* OH-terminated α-cristobalite SiO2(101), 4.9 single SiOH/nm², reaction O-H* + CrCp2 → O-Cr(C5H5)* + CpH (first ligand exchange), 1.63 nm² cell: transition-state theory on HSE06-D3(BJ)//r2SCAN+rVV10 (remark: r2SCAN+rVV10 missed its lab check on barriers; a spin crossing wasn't calculated) log10 of the surface reaction rate constant in s⁻¹, starting from the adsorbed state, at 100 °C -3.6, log10 of the surface reaction rate constant in s⁻¹, starting from the adsorbed state, at 200 °C -0.2, log10 of the surface reaction rate constant in s⁻¹, starting from the adsorbed state, at 300 °C 2.0, log10 of the surface reaction rate constant in s⁻¹, starting from the adsorbed state, at 400 °C 3.5
* Ge(001)-(2×1) with all other surface sites capped by H, reaction GeH2* → Ge* + H2(g) (elimination from an adsorbed fragment; the group's H leaves with one of its own H atoms) bridging neighbouring atoms of two dimers in one row (Ge and Ge), 2.56 nm² cell: transition-state theory on r2SCAN+rVV10 (remark: not checked against measurements) log10 of the rate constant in s⁻¹ at 300 °C 0.4, log10 of the rate constant in s⁻¹ at 400 °C 2.4, log10 of the rate constant in s⁻¹ at 500 °C 3.9